First-principles data

MS-PBEl gives MgCu2InGaS5 (Cm) (remark: doubtful: it includes the strain energy of another functional's geometry) an alloy formation enthalpy from the Cm parent compounds MgCu2In2S5 and MgCu2Ga2S5 of 3.990 meV/atom.